Computed values

Within DFT-r2SCAN, the (111) surface of NiAl (Pm-3m) (16.5 Å slab, with a stepped cut in a cell of 4.05 × 7.01 Å, for the Ni atom 1.36 Å below the outermost atom) is found to have a net Bader charge of -1.98 e and a shortest Ni-Al interatomic distance of 2.445 Å.

The (111) surface plane of cadmium(II) telluride (CdTe) (F4̄3m) (Te atom 0.85 Å beneath the outermost atom on one side of a stepped slab, thickness 18.9 Å, in-plane cell 9.27 Å × 9.27 Å, cell angle 60°) was studied in DFT-r2SCAN (remark: may depend on the slab's thickness), where its net Bader charge equals -0.55 e and its shortest Te-Cd interatomic distance equals 2.787 Å.

The (0001) surface plane of tantalum(III) nitride (TaN) (P6̄m2) (WC-type structure, 17.3 Å slab, with a stepped cut in a cell of 2.94 × 5.09 Å, for the Ta atom 1.04 Å below the outermost atom) was studied in DFT-r2SCAN (remark: r2SCAN probably overstates the clean faces' magnetism), where its net Bader charge equals 1.57 e and its shortest Ta-N interatomic distance equals 2.033 Å.

The (111) surface plane of titanium(III) nitride (TiN) (Fm3̄m) (Ti atom 1.09 Å beneath the outermost atom on one side of a stepped slab, thickness 17.1 Å, in-plane cell 5.98 Å × 5.98 Å, cell angle 60°) was studied in DFT-r2SCAN (remark: r2SCAN probably overstates the clean faces' magnetism), where its net Bader charge equals 1.65 e and its shortest Ti-N interatomic distance equals 1.938 Å.

Within DFT-r2SCAN, the (210) surface of Si (Fd-3m) (18.2 Å slab, with a stepped cut in a cell of 6.66 × 10.18 Å at 103°, for the outermost Si atom) is found to have a net Bader charge of 0.23 e and a nearest-neighbour Si-Si distance of 2.34 Å.